Simulation summary

ZrP2S6 in P4_2/m / DFT-PBE / computed band-gap energy: 1.54 eV
LuCuSe2 in P21/c / r2SCAN+D4 / computed band-gap energy: 1.30 eV
PtGeTe in P2_1, spin-unpolarized / r2SCAN+rVV10 / computed band-gap energy: 0.00 eV
CsTlIn2Te4 in I422 / hybrid DFT (HSE06) / computed band-gap energy: 2.06 eV
NaCdSb in Pnma / DFT (r2SCAN) / computed band-gap energy: 0.43 eV
AgAl3S5 in P1 / DD-r2SCANH with spin-orbit coupling / computed band-gap energy: 4.49 eV
CaHfN2 in R-3m / hybrid DFT (HSE06) / computed band-gap energy: 1.46 eV
aluminum selenide in Pna2_1 / HSE06 with spin-orbit coupling / computed band-gap energy: 3.29 eV; vs lab value: Al2Se3 (α): band gap 3.1 eV
beryllium carbonate in R-3c / hybrid DFT (HSE06) / computed band-gap energy: 6.66 eV
Ta7NbS2 in P4/nmm / r2SCAN+rVV10 / computed band-gap energy: 0.00 eV
NaLiLu2Te4 in R-3m / hybrid DFT (HSE06) / computed band-gap energy: 1.77 eV
LiYSiO4 in Pnma / hybrid DFT (HSE06) / computed band-gap energy: 6.62 eV
LiCoCrO4 in P41 / DFT (r2SCAN) / computed band-gap energy: 0.00 eV
monoclinic iron(III) niobate in P2/c / hybrid DFT (HSE06) / computed band-gap energy: 3.85 eV; vs lab value: optical gap 2.04 eV (monoclinic, powder, diffuse reflectance)
Mg5CdS6 in P31m / DD-r2SCANH with spin-orbit coupling / computed band-gap energy: 5.10 eV
CsICl4 in I4/mcm / hybrid DFT (HSE06) / computed band-gap energy: 3.49 eV